Within HSE06, an O vacancy with added H near the interface of amorphous ZrO2 on amorphous Al2O3 (5.4 Å into the amorphous ZrO2 from interface 1) (remark: one site in one model; its depth differs with its charge; this method missed its lab check) is found to have an isotropic Zr-91 hyperfine coupling of the atom with the most spin (charge state 0) of -29.7 MHz.